Computed values

the study of adsorption in HSE06 (starting from r2SCAN's structures) predicts that the (10-10) surface of Ca5Ni9As7 (P-6) has an E_ad of H using HSE06 of -0.56 eV.

r2SCAN gives SrCa7Zr12O32 (Cm) a volume per atom of 14.4 Å³/atom.

r2SCAN predicts that monoclinic Ge1 Ir1 Se1(100) surface (P2₁) has a surface energy per unit area of 0.95 J m-2.

r2SCAN predicts that tetragonal Al1 Ga1 P2 (P4̄m2) has a calculated density of 3.22 g/cm³, an energy relative to competing phases of 4 meV/atom and an atomization energy per atom of 3.93 eV atom⁻¹.

r2SCAN predicts that hexagonal Ga1 Li1 Pt1 (P6₃/mmc) has a volume per atom of 13.4 Å³/atom.

r2SCAN, harmonic gives UCo2Si2 (I4/mmm) a r2SCAN wavenumber of the lowest Γ-point optical phonon (negative when imaginary) of 134 1/cm, a largest vibrational wavenumber at the Brillouin-zone centre (r2SCAN, LO shift omitted) of 420 1/cm, a minimum r2SCAN phonon frequency at cell-doubling zone-boundary points (negative if imaginary) of 86 1/cm, a r²SCAN minimum phonon frequency (negative if imaginary, otherwise set to 0) of 0 1/cm, a highest frequency in the r²SCAN phonon dispersion of 420 1/cm and a centre of gravity of the r²SCAN vibrational density of states of 239 1/cm.

r2SCAN+rVV10 gives monoclinic Ga1 O3 Sc1 (C2/m) a net spin moment of 0.00 μB/atom.

r2SCAN gives monoclinic C1 K2 Lu1 O7 P1 (P2₁/m) a formation energy from the elements of -2.55 eV atom⁻¹.

r2SCAN+U predicts that orthorhombic Li₂NiO₂ has a bulk modulus B_0 of 109 GPa.

r2SCAN predicts that triclinic In1 Se3 (P1) has a calculated density of 4.79 g/cm³, an energy relative to competing phases of 56 meV/atom and an atomization energy per atom of 2.87 eV atom⁻¹.

r2SCAN gives tetragonal Ce1 Ge2 Ru2 (I4/mmm) a formation energy from the elements of -0.72 eV atom⁻¹.

r2SCAN predicts that a dilute solid solution of gallium in C40 niobium disilicide has a solution energy of Ga of 0.06 eV, a ΔH_sol(Ga) at saturation of 0.20 eV and a change in supercell volume due to one Ga atom of 2.8 Å3.

r2SCAN+U predicts that triclinic Li1 O48 Sr7 W16 (P1) has a G of 37 GPa and a Young's modulus (Y) of 96 GPa.

the study of a defect (r2SCAN, against HSE06's band edges) predicts that interstitial O in wurtzite BeO (P63mc) has a defect formation energy at mid-gap under the most favorable growth conditions of 5.04 eV and a formation energy of the interstitial with the Fermi level at midgap, referenced to the pure element of 3.94 eV.

HSEsol predicts that tetragonal Ag8 Al7 In1 Mg16 Te32 (I4̄2m) has a volume per atom of 31.6 Å³/atom.

r2SCAN+rVV10 gives Ag4TeS5 (P-1) a calculated density of 5.48 g/cm³, an energy relative to competing phases of 88 meV/atom and an atomization energy per atom of 3.04 eV atom⁻¹.